First-principles data

We ran r²SCAN on a nickel-for-silicon substitution (Ni_Si) in fluorite-type cobalt disilicide in Fm-3m, no. 225 (1/32 substitution) and found that its lattice constant a is 5.315 Å, its mean distance from the doped site to its 4 nearest neighbours is 2.301 Å and its change in volume per atom is -0.011 %.
We ran r²SCAN+D3(BJ) on BiSb3S2Se2Te2 in Pm, no. 6 and found that its volume is 29.1 Å³/atom.
When a zinc-for-silver substitution (Zn_Ag) in Ti2Pd3Ag in P4mm, no. 99 (1/4 substitution) is calculated with GGA-PBEsol, the substitution energy is -0.63 eV.
We ran PET-MAD-S 1.6 (machine-learned potential) on In4AlGaF12 in C2/m and found that its shear modulus (Hill average) is 25.21 GPa, its Young's modulus (Hill average) is 66.65 GPa, its highest zone-centre vibration of the computed cell is 606.4 cm⁻¹, its Poisson's ratio (Hill average) is 0.322, its longitudinal speed of sound in a polycrystal is 4.323 km/s and its transverse speed of sound in a polycrystal is 2.215 km/s.
When a neutral oxygen vacancy (V_O) in La9In3O2 in P-3m1, no. 164 (28 atoms per supercell, pure elements as reference) is calculated with r²SCAN+rVV10, the formation energy is 6.58 eV.
When Ru3RhAl8 in Immm is calculated with BEEF-vdW, the volume is 14.1 Å³/atom.
We ran HSE on the (101) MgSc5Pt4 surface in P4/mmm, no. 123 (9.8 Å thick film) and found that its work function is 3.79 eV.
When a neutral magnesium vacancy (V_Mg) (site 2 of 2) in Mg2PbMnO6 in R3, no. 146 (40-site supercell) is calculated with PBEsol+U, the net spin moment of the cell is 10 μB and the largest spin moment on one atom is 3.060 μB.
We ran r²SCAN on the (10-10) Pt3Pd2Cu surface in P-3m1, no. 164 (9.4 Å thick film) and found that its surface energy is 1.88 J/m2.
We ran HSE on a (11-20) thin film of SrBiO3 (with a thickness of about 12 Å, orientation given in the ordered crystal's own axes) and found that its ionization energy is 5.54 eV.
We ran r²SCAN+rVV10 on MnPtSe4 in P2/m, no. 10 and found that its bulk modulus is 34 GPa.
We ran GGA-PBEsol on a neutral vanadium vacancy (Vac_V) in a sheet of VCdI4 (36-site supercell) and found that its net spin moment of the cell is 13 μB and its largest spin moment on one atom is 2.475 μB.
When a fluorine-for-oxygen substitution (F_O) in CaRh3O4 in Pm-3n, no. 223 (1/16 substitution) is calculated with GGA-PBEsol, the substitution energy is 0.14 eV.
We ran HSE on Ta substituting for Mn (site 1 of 2) in ZnMnSiO5 in P-1 (1 in 4) (remark: not the ground state; doubtful: the run may have ended in a false, metastable or unconverged electronic or spin state) and found that its calculated widest gap near the Fermi level is 1.403 eV, its calculated gap between filled and empty levels is 0.000 eV and its largest spin moment on one atom is 3.188 μB.
We ran r²SCAN+D3(BJ)-ATM on the (010) YScGe2 surface in Pmc2_1, no. 26 (5.6 Å thick film) and found that its surface energy is 1.65 J/m2.
We ran HSE on Ti5AlPb2 in I4/mcm, no. 140 and found that its density of states within about 0.4 eV of the Fermi level is 0.722 states/eV per atom.
When a gold-for-palladium substitution (Au_Pd) (11-fold site) in BaPd4B in Pnma, no. 62 (1/16 substitution) is calculated with r²SCAN, the substitution energy is 0.10 eV.
We ran r²SCAN+SOC on a silicon-for-gallium substitution (Si_Ga) (6-fold site) in Ca3Cu2Ga9 in Immm, no. 71 (dopant: Si, 11.1%) and found that its density of states within about 0.4 eV of the Fermi level is 0.291 states/eV per atom.
We ran vdW-DF3-opt2 on a neutral N vacancy (site 1 of 4) in Sc5InN6 in Pmmm (24-atom cell) and found that its calculated gap between filled and empty levels is 0.000 eV.
When the (110) tantalum monoxide surface in Pm-3m, no. 221 (9.9 Å thick film) is calculated with r²SCAN, the density of states within about 0.2 eV of the Fermi level is 0.493 states/eV per atom.
When a cadmium-for-aluminum substitution (Cd_Al) (6-fold site) in CaY2Cu2Al7 in R-3m, no. 166 (1/28 substitution) is calculated with HISS, the density of states within about 0.4 eV of the Fermi level is 0.296 states/eV per atom.
We ran GGA-PBEsol on a neutral Mg vacancy (next to 10 Mg and 2 Zr) in Mg14ZrNi in P-6m2 (32-atom cell) and found that its density of states within about 0.4 eV of the Fermi level is 0.545 states/eV per atom.
When epsilon-Au3In is calculated with HSE, the density of states within about 0.2 eV of the Fermi level is 0.262 states/eV per atom.
When the (001) YNiAu surface in P2_1/c, no. 14 (6.8 Å thick film) is calculated with r²SCAN, the calculated band gap is 0.00 eV.
When the (11-20) surface of RbMgCrF6 in P312 (5.2 Å film) is calculated with r²SCAN+rVV10, the largest spin moment on one atom is 2.440 μB.
We ran HSE on the (10-10) In3Sb2 surface in P-3m1, no. 164 (4.2 Å thick film) and found that its calculated band gap is 0.00 eV.
We ran DFT-LDA on TiNiZnIn in F-43m, no. 216 (remark: doubtful: it includes the strain energy of another functional's geometry) and found that its formation energy is -0.24 eV/atom.
When V substituting for Mo in Ca2ScMoO6 in C2/m (1 in 4) is calculated with r²SCAN, the lattice constant a is 9.489 Å, the lattice constant b is 5.566 Å, the lattice constant c is 5.546 Å, the mean distance from the doped site to its 6 nearest neighbours is 1.942 Å and the change in volume per atom is -1.316 %.
We ran HSEsol on a carbon-for-oxygen substitution (C_O) in Sc3ZnO in P6_3/m, no. 176 (1/6 substitution) and found that its density of states within about 0.4 eV of the Fermi level is 0.556 states/eV per atom.
We ran HSE on the (100) gallium monoxide surface in Immm, no. 71 (9.8 Å thick film) and found that its calculated smallest direct gap is 1.883 eV.
We ran r²SCAN on Pb substituting for Al in CuZn2AlTe4 in I-42m (1 in 5) and found that its net spin moment of the cell is 1 μB and its largest spin moment on one atom is 0.105 μB.
When Al2S2ClBr in Cm, no. 8 is calculated with rVV10, the calculated widest gap near the Fermi level is 3.157 eV and the calculated gap between filled and empty levels is 3.157 eV.